Simulation summary

Formula	Space group	Case	Theory	Remark	Formation enthalpy [eV atom⁻¹]	experiment
TaSiC2	P3m1	-	r²SCAN	-	-0.11	-
A15 V3Sn	-	-	PET-MAD-S 1.6 (machine-learned potential)	-	-0.10	formation enthalpy = -66.9 kJ/mol, or -0.173 eV/atom (cubic, 298 K)
HfTiNbN3	I4mm	-	PW91	doubtful: it includes the strain energy of another functional's geometry	-1.50	-
ZrTiN	Pmn21	-	GGA-PBEsol	-	-1.37	-
NbMo	P4/nmm	2 + 2 superlattice	MACE-MPA-0 (machine-learned potential)	-	-0.08	-
rocksalt TiC	Fm-3m	-	SevenNet-0 (machine-learned potential)	-	-0.93	formation enthalpy = -179.6 kJ/mol, or -0.9307 eV/atom (B1, 298 K)
TiTaC2	P4/mmm	-	LDA	-	-0.87	-
AgCuSn2	Pmm2	-	MACE-MPA-0 (machine-learned potential)	-	0.13	-
K5Na3O4	P-43m	-	GGA-PBE	-	-1.02	-
Cs3RbPd2C4	Cm	-	GGA-PBE	doubtful: it includes the strain energy of another functional's geometry	0.02	-
HfNbC2	P4/mmm	-	GGA-PBE	-	-0.84	-
CuZnO2	I-42d	-	AM05	doubtful: it includes the strain energy of another functional's geometry	-0.85	-
CdCS3	R-3c	-	GGA-PBEsol	-	0.01	-
ZrTiGe	R3m	-	r²SCAN	-	-0.29	-
LaAl2Ge2	P-3m1	-	MACE-MPA-0 (machine-learned potential)	-	-0.48	-
ZrMoGe2	R-3m	-	GGA-PBE	-	-0.16	-